Computed values

Nb4FeGe (space group P4/mcc) / r2SCAN / net magnetic moment μ 0.0 μB per atom
SnZnF<sub>6</sub> (space group Fm-3m, no. 225) / PBEsol / net magnetic moment μ 0.0 μB per atom
Sr<sub>2</sub>SbI (space group R-3m, no. 166) / r2SCAN+rVV10 / net magnetic moment μ 0.0 μB per atom
NaTlO2 (space group R-3m) / r2SCAN / net magnetic moment μ 0.0 μB per atom
TlCsO<sub>2</sub> (space group R-3m, no. 166) / r2SCAN / net magnetic moment μ 0.0 μB per atom
LiZnSb (space group F-43m) / r2SCAN / net magnetic moment μ 0.0 μB per atom
K<sub>2</sub>SeO<sub>3</sub> (space group P-3, no. 147) / HSE06 / net magnetic moment μ 0.0 μB per atom
NaSbSe2 (space group C2/c) / r2SCAN+rVV10 / net magnetic moment μ 0.0 μB per atom
Ni3Sn-type Rh<sub>3</sub>Mo / r2SCAN / net magnetic moment μ 0.0 μB per atom